First-principles data

intermetallic SrPt2Hg3 (P6/mmm), +2.25% [0001]/[11-20] shear strain
functional: DFT-PBEsol
mean NN distance: 2.859 Å
smallest first-neighbour distance of mercury: 2.743 Å
largest Hg–ligand distance in the first coordination shell: 2.958 Å

SnTe (R-3m), +1.5% biaxial strain in the (0001) plane, other dimensions held
functional: r2SCAN+rVV10
mean NN distance: 2.954 Å
smallest first-neighbour distance of tin: 2.954 Å
largest Sn–ligand distance in the first coordination shell: 2.954 Å

GaAsO4 (Cmmm), in the unit cell of AlAsO4
functional: DFT-r2SCAN
mean NN distance: 1.807 Å
avg. NN distance at the Ga site (6 neighbors): 1.914 Å

CdAgBi (P63mc), on the lattice of SrAgBi
functional: DFT-PBEsol
mean NN distance: 2.846 Å
avg. NN distance at the Cd site (14 neighbors): 3.757 Å

cadmium tin sulfide CdSnS2 (C2/m), +2.4% (001) biaxial strain, out-of-plane dimension fixed
functional: DFT-r2SCAN
mean NN distance: 2.777 Å
smallest first-neighbour distance of tin: 2.808 Å
largest Sn–ligand distance in the first coordination shell: 2.964 Å

ordered Sn0.4Si0.4Ge0.2 (R3m), under uniaxial strain of -2.4% in the [0001] direction, other dimensions fixed
functional: DFT-r2SCAN
mean NN distance: 2.482 Å
smallest first-neighbour distance of germanium: 2.361 Å
largest Ge–ligand distance in the first coordination shell: 2.590 Å

intermetallic Ru2Pt (P-62m), in the unit cell of Ru2Ni
functional: DFT-r2SCAN
mean NN distance: 2.572 Å
avg. NN distance at the Pt site (12 neighbors): 2.616 Å

HfSiO4 (P63mc), in the unit cell of TiSiO4
functional: DFT-r2SCAN
mean NN distance: 1.613 Å
avg. NN distance at the Hf site (4 neighbors): 1.855 Å

intermetallic TaRuNiCu (Pmmm), -2.4% (001) biaxial strain, out-of-plane dimension fixed
functional: DFT-r2SCAN
mean NN distance: 2.517 Å
smallest first-neighbour distance of copper: 2.517 Å
largest Cu–ligand distance in the first coordination shell: 2.714 Å

indium aluminum phosphide InAl2P3 (Imm2), +2.4% (001) biaxial strain, out-of-plane dimension fixed
functional: DFT-PBEsol
mean NN distance: 2.425 Å
smallest first-neighbour distance of indium: 2.554 Å
largest In–ligand distance in the first coordination shell: 2.586 Å

calcium indium tin oxide CaIn2SnO6 (R3), +1.5% (10-10) biaxial strain, out-of-plane dimension fixed
functional: DFT-r2SCAN
mean NN distance: 2.127 Å
smallest first-neighbour distance of indium: 2.124 Å
largest In–ligand distance in the first coordination shell: 2.314 Å

indium nitride In2N (I41/amd), in the unit cell of Sc2N
functional: DFT-r2SCAN
mean NN distance: 2.230 Å
avg. NN distance at the In site (3 neighbors): 2.324 Å

BaLa2Se3 (P-3m1), +2.4% shear strain between [11-20] and [0001]
functional: DFT-r2SCAN
mean NN distance: 3.073 Å
smallest first-neighbour distance of lanthanum: 3.026 Å
largest La–ligand distance in the first coordination shell: 3.128 Å

intermetallic Pt7Ga (Fm-3m), in the unit cell of Rh7Ga
functional: DFT-r2SCAN
mean NN distance: 2.686 Å
avg. NN distance at the Pt site (12 neighbors): 2.686 Å

W3SiGe5 (C2), +3.6% [001]/[010] shear strain
functional: DFT-r2SCAN
mean NN distance: 2.603 Å
smallest first-neighbour distance of germanium: 2.594 Å
largest Ge–ligand distance in the first coordination shell: 2.801 Å

rubidium calcium magnesium arsenide Rb2CaMgAs2 (P-4m2), in the unit cell of Rb2CaMgSb2
functional: DFT-r2SCAN
mean NN distance: 3.261 Å
avg. NN distance at the As site (4 neighbors): 2.937 Å

Hf4CN3 (Cmmm), in the unit cell of Ti4CN3
functional: DFT-r2SCAN
mean NN distance: 2.127 Å
avg. NN distance at the Hf site (6 neighbors): 2.131 Å

intermetallic Y2PtAu (Amm2), in the unit cell of Y2PtCu
functional: DFT-r2SCAN
mean NN distance: 2.841 Å
avg. NN distance at the Au site (9 neighbors): 2.942 Å

GaIn4As4Sb (I-4m2), +1.5% (001) biaxial strain, out-of-plane dimension fixed
functional: DFT-r2SCAN
mean NN distance: 2.651 Å
smallest first-neighbour distance of gallium: 2.556 Å
largest Ga–ligand distance in the first coordination shell: 2.556 Å

3R-NbS2, +1.5% [11-20]/[0001] shear strain
functional: r2SCAN+D3(BJ)
mean NN distance: 2.470 Å
smallest first-neighbour distance of niobium: 2.469 Å
largest Nb–ligand distance in the first coordination shell: 2.476 Å

ordered CdS0.6Se0.4 (I-4m2), under uniaxial strain of +2% in the [001] direction, other dimensions fixed
functional: DFT-HSE06
mean NN distance: 2.602 Å
smallest first-neighbour distance of cadmium: 2.575 Å
largest Cd–ligand distance in the first coordination shell: 2.664 Å

scandium sulfide Sc3S4 (I4/mmm), +1.6% (100) biaxial strain, out-of-plane dimension fixed
functional: DFT-r2SCAN
mean NN distance: 2.584 Å
smallest first-neighbour distance of sulfur: 2.571 Å
largest S–ligand distance in the first coordination shell: 2.634 Å

manganese iron zinc nitride MnFe2ZnN (P4/mmm), +2% (110) biaxial strain, out-of-plane dimension fixed
functional: DFT-r2SCAN
mean NN distance: 2.085 Å

intermetallic CaSc2Rh3 (P4/mmm), in the unit cell of CaSc2Pt3
functional: DFT-r2SCAN
mean NN distance: 2.833 Å
mean radius of the first coordination shell around the rhodium site: 3.051 Å